(001) B20 manganese monosilicide surface, 6.7 Å slab
functional: r2SCAN
net spin moment: 1.07 μ_B/atom

(10-10) L11 CuNi surface, 5.7 Å slab
functional: PW91
net spin moment: 0.23 μ_B/atom

Mn2NiZn in P4/mmm, (110) surface, 6.1 Å film
functional: PBE
net spin moment: 2.01 μ_B/atom

murashkoite (iron monophosphide), (100) face, 5.1 Å slab
functional: r2SCAN
remark: not the ground state
net spin moment: 0.81 μ_B/atom

(100) MnNaP surface in P4/nmm, 3.8 Å slab
functional: LDA
net spin moment: 0.92 μ_B/atom

vanadium monoselenide (VSe), (11-20)-oriented slab, ca. 7 Å thick
functional: PBEsol
remark: not the ground state
net spin moment: 1.03 μ_B/atom

NiAs-type CrSb in P63/mmc, (10-10) surface, 10.3 Å film
functional: r2SCAN+rVV10
net spin moment: 1.52 μ_B/atom

bismuth chromite (BiCrO3) in R32
functional: r2SCAN+rVV10
net spin moment: 0.60 μ_B/atom
experiment: BiCrO3 (C2/c): saturation moment per atom 0.01 μB (in a saturating field, approximate weak net moment of antiferromagnet, below 120 K)

(010) NiPdCoFe3 surface in Amm2, 3.7 Å slab
functional: r2SCAN+rVV10
net spin moment: 2.05 μ_B/atom

VHfSe4 in C2/m
functional: HSE06
net spin moment: 0.20 μ_B/atom

(110) Al2NiCo surface in P4/mmm, 8.2 Å slab
functional: PBE
net spin moment: 0.05 μ_B/atom

MgMn6Al3As3 in P-6m2
functional: PBE
net spin moment: 0.96 μ_B/atom

FeNi, (110)-oriented slab, ~9 Å thick ({100} of the parent cubic lattice)
functional: PBEsol
net spin moment: 1.71 μ_B/atom

dhcp Co in P63/mmc
functional: rVV10
net spin moment: 1.60 μ_B/atom
experiment: Co (phase not stated): saturation moment per atom 1.71 μB (bulk crystalline)

(111) bcc iron surface in Im-3m, 4.9 Å slab
functional: LDA
net spin moment: 2.65 μ_B/atom

Heusler MnNi2Sb in Fm-3m, (110) surface, 4.2 Å film
functional: r2SCAN
net spin moment: 1.29 μ_B/atom